Task: estimate the r2SCAN result for iridium in place of an hafnium atom in amorphous Hf41Si11N48 (mean over sites) (remark: not checked against measurements; a learned potential made the glass; some hops differ from the host atom's; some hops don't start from their lowest state; sites were chosen for an easy hop of the host's atom).
Answer: impurity–vacancy binding energy with a neighboring V_Hf (positive values mean attraction) -1.62 eV and vacancy-mechanism activation energy referenced to Hf self-diffusion, ΔEm − Eb with Eb positive for attraction 0.84 eV

Q: What does PBEsol on r2SCAN geometries give for Al on Hf's site in amorphous Hf41Si11N48 (mean over sites) (remark: not checked against measurements; a learned potential made the glass; some hops differ from the host atom's; sites were chosen for an easy hop of the host's atom)?
A: The impurity–vacancy binding energy with a neighboring V_Hf (positive values mean attraction) is -0.19 eV.